Calculated properties

dried amorphous SiO2, with strained, exposed Si and 1.4 free OH per nm², reaction O-H* + Si2Cl6 → O-Si(SiCl3)Cl2* + HCl (first ligand exchange; SiCl3 = trichlorosilyl), 1.45 nm² cell by HSE06-D3(BJ)//r2SCAN+rVV10 with a ωB97M-V cluster correction (remark: r2SCAN+rVV10 missed its lab check on barriers; may bind too strongly, as part of the slab is held; one patch of a glass that a learned potential made) => activation barrier (from the adsorbed state) 0.97 eV
bare Ge(100) showing the p(2×2) buckled-dimer structure, reaction N2H4 → NHNH2* + H* (dissociative adsorption), slab model with a 1.28 nm² lateral cell by rev-vdW-DF2//r2SCAN+rVV10 (remark: r2SCAN+rVV10 missed its lab check on barriers) => activation barrier (from the adsorbed state) 1.17 eV, transition-state energy (relative to the separated reactants) -0.01 eV, reverse barrier 0.68 eV
silicon (100)-(2×1) with a single chlorine on each dimer atom, etch step (*Ge)2(*SiCl)SiCl + Cl(g) → (*Ge)2SiCl2 + *SiCl• (Cl• breaking the Si-Si dimer bond; Ge in place of two of the site's Si neighbours), periodic surface cell, 1.18 nm² in area by RPBE//r2SCAN+rVV10 (remark: r2SCAN+rVV10 missed its lab check on barriers; a structure isn't fully relaxed; its electronic state is in doubt; other bonds change too; semilocal DFT tends to lower or remove radicals' barriers; the etchant has already bound at the start; the path was followed in a higher electronic state; the saddle may be that of another motion) => activation barrier (from an intermediate) 0.22 eV